First-principles data

## K₄As₃PH₄ (P1)
DFT-PBEsol results
mean distance from As to its nearest neighbour: 1.570 Å

## Sn₂TaZrSe₈ (P2/m)
r2SCAN+D3(BJ) results
volume: 25.7 Å³/atom

## Au₂RbPSe₄ (I222), (010)-oriented surface, 12.0 Å thick
DFT-r2SCAN results
surface energy: 0.11 J/m2

## Ni₅V (Cmmm)
MEAM (force field) results
remark: doubtful: it relaxed to a cell whose proportions differ from the given one's by over 8%
shear modulus (Hill average): 115.0 GPa
Young's modulus (Hill average): 288.7 GPa
Poisson's ratio (Hill average): 0.255
longitudinal speed of sound in a polycrystal: 6.535 km/s
transverse speed of sound in a polycrystal: 3.749 km/s
elastic Debye temperature: 547.0 K

## Mg₅Ca₂As₃N₂ (I4/mmm)
DFT-HSE06 results
density of states within about 0.4 eV of the Fermi level: 0.420 states/eV per atom

## MnCa₂Br₆, V_{Br}× defect (next to 3 Ca) in a sheet, supercell of 27 atoms
r2SCAN+rVV10 results
remark: doubtful
ionization energy: 3.25 eV

## Fe4Co7Pt3 (P4mm)
DFT-r2SCAN results
density of states within about 0.4 eV of the Fermi level: 0.525 states/eV per atom
spin polarisation near the Fermi level: -52.24 %
largest spin moment on one atom: 2.953 μB

## PtRu₆Ta₅ (Immm), (001)-oriented surface, 19.0 Å thick
DFT-r2SCAN results
density of states within about 0.2 eV of the Fermi level: 0.566 states/eV per atom